Simulation summary

Formula & Method & Areal binding energy [meV Å⁻²] & vdW gap width [Å] & Interface dipole [eV] \\
\hline
bilayer with PtO$_{2}$ on top of GaSe & r2SCAN+rVV10 & 15.0 & 3.04 & 0.165 \\